DFT results

r²SCAN predicts that interstitial Sc in diamond cubic Si (Fd-3m) (net spin 0 μB at charge +3 and 1 μB at charge +2) (remark: one charge would lose its carrier to a band; such values missed their lab check) has a Franck–Condon relaxation energy in charge state +3 after a vertical transition from charge state +2 of 0.05 eV, a Huang–Rhys factor S for relaxation in charge state +3 from the geometry of charge state +2 of 1.8, an effective phonon frequency ħΩ for charge state +3 in the +3/+2 configuration coordinate diagram of 30 meV, a Franck–Condon relaxation energy in charge state +2 after a vertical transition from charge state +3 of 0.05 eV, a Huang–Rhys factor S for relaxation in charge state +2 from the geometry of charge state +3 of 1.7 and an effective phonon frequency ħΩ for charge state +2 in the +3/+2 configuration coordinate diagram of 30 meV.
DD-r2SCAN predicts that the (v_{N}–Ge_{Si}) defect complex in beta-Si₃N₄ (N site in a shell of 3 Si, mean radius 1.74 Å, charge states -1 and -2 with net moments of 0 μB and 1 μB respectively, the -1 state being metastable) (remark: such values missed their lab check) has a Franck–Condon relaxation energy in charge state -1 after a vertical transition from charge state -2 of 1.08 eV, a Huang–Rhys factor S for relaxation in charge state -1 from the geometry of charge state -2 of 21, an effective phonon frequency ħΩ for charge state -1 in the -1/-2 configuration coordinate diagram of 44 meV, a Franck–Condon relaxation energy in charge state -2 after a vertical transition from charge state -1 of 1.00 eV, a Huang–Rhys factor S for relaxation in charge state -2 from the geometry of charge state -1 of 21 and an effective phonon frequency ħΩ for charge state -2 in the -1/-2 configuration coordinate diagram of 40 meV.
HSE predicts that P on O's site in monoclinic HfO2 (P21/c) (on the O site with 3 Hf neighbours at a mean 2.08 Å, net spin 1 μB at charge 0 and 0 μB at charge -1) (remark: one charge is never the lowest (negative U); such values missed their lab check) has a Franck–Condon relaxation energy in charge state 0 after a vertical transition from charge state -1 of 0.93 eV, a Huang–Rhys factor S for relaxation in charge state 0 from the geometry of charge state -1 of 23, an effective phonon frequency ħΩ for charge state 0 in the 0/-1 configuration coordinate diagram of 33 meV, a Franck–Condon relaxation energy in charge state -1 after a vertical transition from charge state 0 of 0.97 eV, a Huang–Rhys factor S for relaxation in charge state -1 from the geometry of charge state 0 of 23 and an effective phonon frequency ħΩ for charge state -1 in the 0/-1 configuration coordinate diagram of 35 meV.
r²SCAN predicts that Sb on Ga's site in wurtzite GaN (P63mc) (net spin 0 μB at charge +2 and 1 μB at charge +1) (remark: such values missed their lab check) has a Franck–Condon relaxation energy in charge state +2 after a vertical transition from charge state +1 of 0.72 eV, a Huang–Rhys factor S for relaxation in charge state +2 from the geometry of charge state +1 of 10, an effective phonon frequency ħΩ for charge state +2 in the +2/+1 configuration coordinate diagram of 67 meV, an effective phonon frequency ħΩ for charge state +1 in the +2/+1 configuration coordinate diagram of 53 meV and an emission linewidth at 0 K for hole capture by the +1 charge state of 0.53 eV.
DD-r2SCAN gives the (v_{O}–As_{Si}) defect complex in alpha-quartz SiO₂ (total magnetization (μB): 0 for q = +1, 1 for q = 0, metastable minimum for q = 0) (remark: such values missed their lab check) a Franck–Condon relaxation energy in charge state +1 after a vertical transition from charge state 0 of 3.15 eV.
r²SCAN predicts that Li_{Zn} in Ga1 In1 O4 Zn1 (P2/m) (cation-ordered structure, total magnetic moment 1 μB for q = 0 and 0 μB for q = -1) (remark: depends on the cell's size; from an extrapolated curve; such values missed their lab check) has a Franck–Condon relaxation energy in charge state 0 after a vertical transition from charge state -1 of 0.29 eV and a Huang–Rhys factor S for relaxation in charge state 0 from the geometry of charge state -1 of 5.0.
HSE predicts that interstitial Rh in α-Al2O3 (R-3c) (net spin 2 μB at charge +1 and 1 μB at charge 0) (remark: such values missed their lab check) has a Franck–Condon relaxation energy in charge state +1 after a vertical transition from charge state 0 of 2.27 eV, a Huang–Rhys factor S for relaxation in charge state +1 from the geometry of charge state 0 of 80, an effective phonon frequency ħΩ for charge state +1 in the +1/0 configuration coordinate diagram of 24 meV, a Franck–Condon relaxation energy in charge state 0 after a vertical transition from charge state +1 of 1.95 eV, a Huang–Rhys factor S for relaxation in charge state 0 from the geometry of charge state +1 of 61 and an effective phonon frequency ħΩ for charge state 0 in the +1/0 configuration coordinate diagram of 27 meV.
HISS predicts that a vacancy of Si next to a vacancy of Si in 4H-SiC (P63mc) (on the quasi-cubic site of Si and the quasi-cubic site of Si, net spin 2 μB at charge 0 and 3 μB at charge -1) (remark: the same atoms are lower as another defect; the spin is unsure; may be a broken-symmetry spin state; such values missed their lab check) has a Franck–Condon relaxation energy in charge state 0 after a vertical transition from charge state -1 of 0.52 eV, a Huang–Rhys factor S for relaxation in charge state 0 from the geometry of charge state -1 of 8.5, an effective phonon frequency ħΩ for charge state 0 in the 0/-1 configuration coordinate diagram of 55 meV, a Franck–Condon relaxation energy in charge state -1 after a vertical transition from charge state 0 of 0.51 eV, a Huang–Rhys factor S for relaxation in charge state -1 from the geometry of charge state 0 of 8.3 and an effective phonon frequency ħΩ for charge state -1 in the 0/-1 configuration coordinate diagram of 56 meV.